Computed values

1. Ti6CN5 (C2/m): r²SCAN wavelength (dip in reflectance) 500 nm, reflectance (dip in reflectance) 16 %
2. Ca1 Cd1 O8 Tl4 (No. 160): r²SCAN wavelength (dip in reflectance) 390 nm, reflectance (dip in reflectance) 14 %
3. Fe1 Se2 V1 (No. 115): r2SCAN+rVV10 wavelength (dip in reflectance) 640 nm, reflectance (dip in reflectance) 30 %
4. Ga1 Mn1 Pt1 (No. 189): r²SCAN wavelength (dip in reflectance) 740 nm, reflectance (dip in reflectance) 47 %
5. SrLaRh (R-3m): r2SCAN+rVV10 wavelength (dip in reflectance) 600 nm, reflectance (dip in reflectance) 42 %
6. Cu2 Fe1 Rh2 (No. 166): r²SCAN wavelength (dip in reflectance) 660 nm, reflectance (dip in reflectance) 60 %
7. Al3 Ir4 Sc1 (No. 123): r²SCAN wavelength (dip in reflectance) 640 nm, reflectance (dip in reflectance) 41 %
8. ordered Zr0.25Ti0.75 (No. 25): r²SCAN wavelength (dip in reflectance) 390 nm, reflectance (dip in reflectance) 55 %
9. Ca4 Mg1 Sn3 (No. 140): r²SCAN wavelength (dip in reflectance) 440 nm, reflectance (dip in reflectance) 47 %
10. BaIrGe2 (Cmcm): r²SCAN wavelength (dip in reflectance) 400 nm, reflectance (dip in reflectance) 34 %
11. P2 Sc1 Zr2 (No. 127): r²SCAN wavelength (dip in reflectance) 450 nm, reflectance (dip in reflectance) 41 %
12. Al1 Zn4 Zr5 (No. 123): r²SCAN wavelength (dip in reflectance) 700 nm, reflectance (dip in reflectance) 52 %
13. Ge1 Mg3 Ni2 (No. 227): r²SCAN wavelength (dip in reflectance) 480 nm, reflectance (dip in reflectance) 57 %
14. Y3Cu2In9 (Immm): r²SCAN wavelength (dip in reflectance) 510 nm, reflectance (dip in reflectance) 59 %
15. Ba2PdAgSb2 (P-6m2): r2SCAN+rVV10 wavelength (dip in reflectance) 420 nm, reflectance (dip in reflectance) 26 %
16. Nb1 Rh1 Ta1 Ti1 (No. 216): r²SCAN wavelength (dip in reflectance) 740 nm, reflectance (dip in reflectance) 61 %